Simulation summary

HSE predicts that N incorporated on the Te sublattice (N(Te)) in α-germanium telluride has a distance from the N atom to its nearest neighbour, Ge (charge -3) of 1.89 Å and a displacement of the N atom from the lattice site (charge -3) of 1.23 Å.